Calculated properties

When an O atom (bonded to 4 Zn; 3.46 Å from the defect) at interstitial H (charge -1; as H on metal; nearest metals Zn at 1.6 Å, In at 1.9 Å, Zn at 2.4 Å, Zn at 3.1 Å and Zn at 3.4 Å) in a-InZnO (In:Zn = 1:3) is calculated with r2SCAN (remark: not checked against measurements; a learned potential made the glass; usually not the lowest form at this charge; without the cell's charged background, about 0.2 eV higher per unit of positive charge; with the core hole its sign may differ), the initial-state O 1s core-level binding energy shift relative to the O average in the defect-free film is 0.15 eV and the initial-state O 1s core-level binding energy shift relative to the same atom in the defect-free structure is 0.16 eV. When an O atom (bonded to 3 Ga; 3.46 Å from the defect) at an O vacancy (charge +2; the missing O was bonded to 3 Ga; nearest metals Ga at 2.3 Å, Ga at 2.3 Å, Ga at 2.5 Å, Ga at 3.1 Å and Ga at 3.1 Å) in amorphous Ga2O3 (a-Ga2O3) is calculated with r2SCAN (remark: not checked against measurements; a learned potential made the glass; without the cell's charged background, about 0.2 eV higher per unit of positive charge; with the core hole its sign may differ), the initial-state O 1s core-level binding energy shift relative to the O average in the defect-free film is 0.88 eV and the initial-state O 1s core-level binding energy shift relative to the same atom in the defect-free structure is 0.20 eV. We ran r2SCAN on an O atom (bonded to 3 In and 1 Ga; 3.06 Å from the defect) at interstitial H (charge +1; as a hydroxyl; nearest metals Ga at 2.5 Å, In at 2.6 Å, Ga at 2.7 Å, Ga at 2.8 Å and In at 3.2 Å) in amorphous In-Ga oxide (In:Ga = 1:2) (remark: not checked against measurements; a learned potential made the glass; without the cell's charged background, about 0.2 eV higher per unit of positive charge; with the core hole its sign may differ) and found that its initial-state O 1s core-level binding energy shift relative to the O average in the defect-free film is 0.32 eV and its initial-state O 1s core-level binding energy shift relative to the same atom in the defect-free structure is 0.14 eV. We ran r2SCAN on an O atom (bonded to 1 In and 2 Zn; to 1 In, 1 Ga and 2 Zn without the defect; 2.49 Å from the defect) at an O vacancy with two H 2.2 and 4.7 Å away (charge +2; as one H on metal and a hydroxyl; the missing O was bonded to 2 In, 1 Ga and 1 Zn; the metals nearest to the vacant site are Zn at 2.0 Å, Ga at 2.1 Å, In at 2.5 Å, In at 2.9 Å and Ga at 3.2 Å) in amorphous indium gallium zinc oxide with an atomic ratio of In:Ga:Zn = 1:2:1 (remark: not checked against measurements; a learned potential made the glass; without the cell's charged background, about 0.2 eV higher per unit of positive charge; with the core hole its sign may differ) and found that its initial-state O 1s core-level binding energy shift relative to the O average in the defect-free film is -0.01 eV and its initial-state O 1s core-level binding energy shift relative to the same atom in the defect-free structure is 0.04 eV.